Calculated properties

Within r2SCAN+rVV10, V3Ru intermetallic (space group Cmcm) is found to have an average DOS within approximately ±0.2 eV of the Fermi level of 0.513 states/eV per atom. Within PET-OMAD-S (machine-learned potential), PbZn3Se2Te2 (space group Cm) is found to have a frequency of the lowest Γ-point optical mode (negative values denote imaginary frequencies) of 26.24 1/cm. Within r²SCAN, BeAg2GeTe4 (space group I-42m) is found to have a formation energy per atom of -0.14 eV/atom. ordered Sr0.5Ca0.5Mn2P2 (space group Cmmm) was studied in LDA (remark: doubtful: it includes the strain energy of another functional's geometry), where its formation energy per atom equals -0.84 eV/atom.